Computed values

compound  space group  theory  density of states within about 0.4 eV of the Fermi level [states/eV per atom]
Nb2WMoSe8  Pmm2  PBE+D3(BJ)  0.478